DFT results

| compound | symmetry | case | theory | remark | slope of the formation energy with tensile biaxial strain in the (001) plane (charge +1, Fermi level at the valence band top, minimum over orientations) [meV/%] | slope of the formation energy with tensile biaxial strain in the (001) plane (charge +1, Fermi level at the valence band top, maximum over orientations) [meV/%] | slope of the formation energy with tensile strain under uniaxial stress along [110] (charge +1, Fermi level at the valence band top, minimum over orientations) [meV/%] | slope of the formation energy with tensile strain under uniaxial stress along [110] (charge +1, Fermi level at the valence band top, maximum over orientations) [meV/%] |
|---|---|---|---|---|---|---|---|---|
| bixbyite In2O3 | Ia-3 | Cu on In's site, in its lowest form at each charge | DD-r2SCAN | the spin is unsure; the supercell may bias an open shell's anisotropy; not checked against measurements | 47 | 111 | 12 | 38 |